PBE predicts that Ga3PAsSb in Cm has a mean distance from the Ga site to its 4 nearest neighbours of 2.523 Å.
PBE predicts that Ga4Te2SeS in Pm has a mean distance from the Ga site to its 4 nearest neighbours of 2.550 Å.
r²SCAN gives Ga7As3Sb4 in Cm a mean distance from the Ga site to its 4 nearest neighbours of 2.572 Å.
PBEsol predicts that AuGaO3 in C2/c has a mean distance from the Ga site to its 4 nearest neighbours of 1.973 Å.
PBE predicts that Ca3Ga2N4 in C2/c has a mean distance from the Ga site to its 4 nearest neighbours of 2.012 Å.
PBEsol predicts that Ga4P3As in Cm has a mean distance from the Ga site to its 4 nearest neighbours of 2.379 Å.
PBE gives Ga5AlP6 in Pm a mean distance from the Ga site to its 4 nearest neighbours of 2.384 Å.
r2SCAN+D3(BJ) predicts that Ga6Te2Se3S in Cm has a mean distance from the Ga site to its 4 nearest neighbours of 2.487 Å.